[hybrid DFT (HSE06)] SnClI (Pnma): theoretical electronic band gap = 3.15 eV
[rev-vdW-DF2] Hg3KNa2PSb (R3m, rhombohedral), fixed KNa2Au3SbP cell: DOS within ~0.2 eV of EF = 0.630 states/eV per atom
[WC] LaMg2Si2 (P4/mmm, tetragonal): ΔEf = -0.51 eV per atom
[r2SCAN+SOC] SSeSn3Te (C2, monoclinic) (remark: doubtful: the cells may differ in a second way, such as a distortion that only some of them made, so their differences needn't come from the stated change): cell volume per atom = 28.7 Å^3/atom
[hybrid DFT (HSE06)] AlH6NaSr (F-43m, cubic): K0 = 36 GPa
[AM05] RbIBr2 (R-3m): ΔEf = -1.27 eV per atom
[DFT-PBEsol] C2PSiV4 (P-6m2, hexagonal): ΔEf = -0.71 eV per atom
[DFT-PBEsol] CaOSeZn (P63mc, hexagonal), fixed CaZnOS cell (remark: without LO-TO splitting): maximum zone-center phonon frequency (no LO-TO splitting) = 628 cm^-1
[PET-OMat-S (machine-learned potential)] TiTaNb2W4 (C2/m): isotropic shear modulus μ (Hill approximation) = 53.52 GPa, Young's modulus E in the Hill approximation = 148.5 GPa, Hill-averaged Poisson ratio = 0.387, aggregate compressional wave velocity VP = 4.530 km s⁻¹, vt (polycrystal) = 1.944 km s⁻¹, Debye temperature from elastic constants = 255.1 K
[GAM] Ge3PbSi3Sn (Pm, monoclinic): lowest Γ-point phonon frequency excluding acoustic modes (imaginary reported as negative) = 49.29 cm^-1
[DFT (r2SCAN)] As3B3BiGa (P3m1, trigonal): cell volume per atom = 17.5 Å^3/atom
[DFT (r2SCAN)] PdV5 (Cmmm, orthorhombic): density = 7.440 g/cm³, mean nearest-neighbour (NN) spacing = 2.499 Å, lattice parameter a = 4.373 Å, lattice parameter b = 12.27 Å, c-axis lattice parameter = 3.003 Å, average distance from the Pd site to its 14 nearest neighbors = 2.791 Å
[SevenNet-0 (machine-learned potential)] PdNi3Si4 (Amm2), +2% biaxial strain in the (100) plane: strain-induced change in total energy = 3.473 meV atom⁻¹, mean in-plane stress (negative in compression) = 2.095 GPa
[evGW0@r2SCAN] AgO2Sc (P63/mmc, hexagonal): theoretical direct band gap = 4.436 eV
[vdW-DF-cx] BaSrPdAg (Amm2), +2% biaxial strain in the (001) plane: cell volume per atom = 30.6 Å^3/atom
[SCAN+rVV10] AlCuNiTi (F-43m, cubic), (001)-plane biaxial strain: +1%, cell clamped out of plane: DOS within ~0.2 eV of EF = 0.487 states/eV per atom, ⟨vF⟩ = 3.416 10⁵ m/s, strain-induced change in total energy = 2.697 meV atom⁻¹, mean in-plane stress (negative in compression) = 3.558 GPa